Calculations on trigonal tellurium with r2SCAN meta-GGA yield a hole effective mass in the Fröhlich model of 0.14 m_0 and a Fröhlich effective mass for electrons of 0.063 m_0.
With r2SCAN meta-GGA, we obtain for zirconium(IV) oxide (ZrO2) in Pca21, No. 29 a ⟨ε_static⟩ of 25.7, an average polar optical phonon (POP) energy of 78 meV and an average phonon energy of 46 meV. When ZrO2 (phase not stated) is measured, the static permittivity is 25.
Calculations on Cd2BiAg3O6 in C2/m, No. 12 with r2SCAN with spin–orbit coupling (remark: The undoped crystal's own electrons and holes change the coefficient by 10 μV/K or more up to 10²¹ per cm³ at 300 K, up to 10²¹ at 600 K and up to 10²¹ at 900 K, and the second set's often at heavier doping and lower temperature too. Those values, of which some even have their sign reversed, hang on the overlap, and on giving electrons and holes the same relaxation time. r2SCAN can close a real gap. HSE06 gives these bands a gap of 0.76 eV) yield an undoped electrical conductivity over relaxation time at 300 K of 4.5 ×10¹⁸ per Ω m s, an undoped electrical conductivity over relaxation time at 600 K of 8.6 ×10¹⁸ per Ω m s and an undoped electrical conductivity over relaxation time at 900 K of 13 ×10¹⁸ per Ω m s.
Calculations on Ho2Te4O11 in C2/c, No. 15 (evaluated at temperature T = 300 K) with r2SCAN meta-GGA yield a median group speed of heat-carrying modes in the direction of best heat conduction of 2.0 km/s and a median relaxation time τ of the heat carriers in the direction of maximum thermal conductivity of 12 ps.